Calculated properties

Crystal & System & Functional & Remark & Vertical level above valence band of β-Ga2O3 (charge +1 to +2) [eV] & Reorganisation energy released in charge state +2 after vertical charge transition from +1 [eV] & 1D configuration coordinate offset ΔQ, charge states +2/+1 [amu^½ Å] \\
\hline
single O vacancy in the near-interface region of an amorphous SiO2/(-201)-oriented β-Ga2O3 structure & 3.0 Å into the β-Ga2O3 from interface 2, at a site bonded to 4 Ga & HSE06 & one site in one model; a metastable level; includes a wider rearrangement of the stack; not converged with the cell's size; this method missed its lab check; includes rebonding & 1.79 & 2.25 & 25.3 \\